When BaPtAl9 (P63/mmc) is calculated with DFT (r2SCAN), the DOS at EF is 0.25 per eV per atom.
When ordered LaMg0.75Zn0.25 (P4/mmm) is calculated with DFT (r2SCAN), the DOS at EF is 1.00 per eV per atom.
We ran r²SCAN+rVV10 on La8AsP3Te4 (R-3m) and found that its DOS at EF is 0.44 per eV per atom.
When Mg4Pt7Ge6 (Im-3m) is calculated with DFT (r2SCAN), the DOS at EF is 0.24 per eV per atom.
When BaCaLa2Ir (P4/mmm) is calculated with DFT (r2SCAN), the DOS at EF is 0.73 per eV per atom.
When HfTaFe4 (F-43m) is calculated with DFT (r2SCAN), the DOS at EF is 0.57 per eV per atom.
We ran DFT (r2SCAN) on Ru3Ir5 (Pmm2) and found that its DOS at EF is 0.93 per eV per atom.
When LaNiSi3 (I4mm) is calculated with DFT (r2SCAN), the DOS at EF is 0.21 per eV per atom.
When CaBi2Cu2O4Se2 (I4/mmm) is calculated with r²SCAN+rVV10, the DOS at EF is 0.46 per eV per atom.
We ran DFT (r2SCAN) on Ca2Pt5Ge3 (Ibam) and found that its DOS at EF is 0.52 per eV per atom.
When Pd4Te (P-421c) is calculated with DFT (r2SCAN), the DOS at EF is 0.40 per eV per atom.
We ran r²SCAN+rVV10 on Bi3Se4 (C2/m) and found that its DOS at EF is 0.31 per eV per atom.